DFT results

[LAK ΔSCF on r2SCAN geometries] amorphous In-Ga-Zn-O (In:Ga:Zn = 2:1:3), O atom (neighbours Ga at 1.80 Å (which has 4 O), In at 2.05 Å (5 O), Zn at 2.08 Å (5 O); 2.51 Å from the defect) at an O vacancy holding two H (charge 0; as two H on metals; the missing O was bonded to 1 Ga and 3 Zn; nearest metals Zn at 1.9 Å, Zn at 2.0 Å, Zn at 2.5 Å, Ga at 3.2 Å and Zn at 3.3 Å) (remark: not checked against measurements; a learned potential made the glass): ΔBE(O 1s) relative to the O mean in the defect-free film = -0.43 eV
[LAK ΔSCF on r2SCAN geometries] amorphous In-Zn oxide (In:Zn = 1:3), O atom (neighbours Zn at 1.87 Å (which has 3 O), Zn at 2.02 Å (4 O), Zn at 2.08 Å (4 O), In at 2.26 Å (5 O); 1.49 Å from the defect) at an O vacancy (charge +2; the missing O was bonded to 1 In and 3 Zn; nearest metals Zn at 2.1 Å, Zn at 2.1 Å, In at 2.5 Å, Zn at 2.8 Å and In at 3.3 Å) (remark: not checked against measurements; a learned potential made the glass; without the cell's charged background, about 0.2 eV higher per unit of positive charge): ΔBE(O 1s) relative to the O mean in the defect-free film = 1.09 eV